Task: estimate the DFT (r2SCAN) result for an O atom (neighbours Zn at 1.88 Å (which has 3 O), Zn at 2.11 Å (4 O), In at 2.15 Å (6 O), In at 2.21 Å (6 O); 2.75 Å from the defect) at an O vacancy holding one H (charge +1; as H on metal; the missing O was bonded to 1 Ga and 2 Zn; nearest metals Zn at 1.9 Å, Ga at 1.9 Å, Zn at 2.3 Å, Zn at 3.5 Å and In at 3.6 Å) in amorphous multicomponent oxide with In, Ga and Zn cations in a mole ratio of 1:1:4 (remark: not checked against measurements; a learned potential made the glass; without the cell's charged background, about 0.2 eV higher per unit of positive charge; with the core hole its sign may differ).
Answer: initial-state O 1s core-level shift (CLS) from the mean O binding energy in the defect-free film 0.52 eV and O 1s binding energy shift in the initial-state approximation, relative to the same atom without the defect 0.40 eV

Q: What does detailed balance with unit sticking on optB88-vdW//rev-vdW-DF2 give for HCN adsorbed on tetragonal MoSi₂(110) with mixed Mo/Si termination (remark: the same calculation in rev-vdW-DF2 missed its lab check on binding energies)?
A: The log10 of the rate constant for desorption in s⁻¹ at 200 °C is -4.8, the log10 of the rate constant for desorption in s⁻¹ at 300 °C is -1.0 and the log10 of the rate constant for desorption in s⁻¹ at 400 °C is 1.8.

Task: estimate the DFT (r2SCAN) result for an O atom (bonded to 2 In and 2 Zn; 2.84 Å from the defect) at interstitial H (charge -1; as H on metal; nearest metals Zn at 1.7 Å, Zn at 1.7 Å, Zn at 2.9 Å, Ga at 3.0 Å and Zn at 3.3 Å) in amorphous In-Ga-Zn oxide (In:Ga:Zn = 1:3:6) (remark: such values missed their lab check; a learned potential made the glass; usually not the lowest form at this charge; includes a lasting rearrangement of the glass).
Answer: nuclear quadrupole coupling constant C_Q of ¹⁷O 2.54 MHz and EFG asymmetry parameter η 0.53

Q: What does LAK on r2SCAN geometries give for an O atom (bonded to 1 In, 1 Ga and 1 Zn; 3.22 Å from the defect) at an O vacancy holding one H (charge -1; as H on metal; the missing O was bonded to 1 In, 1 Ga and 1 Zn; nearest metals Zn at 1.8 Å, In at 2.4 Å, Ga at 2.8 Å, In at 2.9 Å and Zn at 3.0 Å) in amorphous InGaZnO4 of low density (5.53 g/cm³) (remark: such values missed their lab check; a learned potential made the glass; metals trap two of the electrons, and in HSE06 such forms are almost never as stable as charge +1; includes a lasting rearrangement of the glass)?
A: The nuclear quadrupole coupling constant C_Q of ¹⁷O is 5.61 MHz.

Task: estimate the rev-vdW-DF2 on r2SCAN+rVV10 geometries result for the reaction Si-Si + H2O → Si-OH + H-Si of one molecule with one Si-Si bond in amorphous hydrogenated silicon with 10 at.% hydrogen content (simulated as H₁₂Si₁₀₈) (lowest value found among bonds of this type) (remark: barely checked against measurements; a learned potential made the glass; some cells of the glass have a lower form; probably about 0.2 eV too low, to judge by coupled cluster on molecules).
Answer: relative TS energy ΔETS (w.r.t. the gas-phase reactant and guest-free glass) 0.71 eV

Q: What does optB88-vdW//rev-vdW-DF2 give for NO/NiAl(110), Al/Ni-terminated surface (in-plane cell area 0.94 nm²) (remark: not checked against measurements; at best metastable in rev-vdW-DF2)?
A: The coverage-averaged adsorption energy at 12.8/nm², per adsorbate, negative when stable is -1.52 eV.

Q: What does LAK + Boltzmann transport with a constant relaxation time give for tetragonal calcium disilicide (r²SCAN geometry) (remark: the same calculation in r2SCAN missed its lab check on Hall coefficients for a constant mean free path)?
A: The normal Hall coefficient at 295 K (low field along a, negative for n-type conduction) is 2.73 ×10⁻¹⁰ m³/C, the ordinary Hall coefficient R0 in the low-field limit (T = 295 K, H ∥ c, negative for electrons) is 1.90 ×10⁻¹⁰ m³/C and the 295 K ordinary Hall coeff. (low field, avg. over directions, − for electrons, + for holes) is 2.45 ×10⁻¹⁰ m³/C.

Task: estimate the r2SCAN+rVV10 result for a vacuum-separated ZrO₂ (101) slab containing 5 cation planes and constructed from the tetragonal structure (space group P42/nmc) (indexing cell 3.6 Å × 3.6 Å × 5.2 Å, HF uptake of 1 per 45 Å² per side) (remark: not checked against measurements; sensitive to the arrangement of H; the k-mesh can miss a band edge).
Answer: bulk-referenced electron affinity (average of the two surfaces) 3.24 eV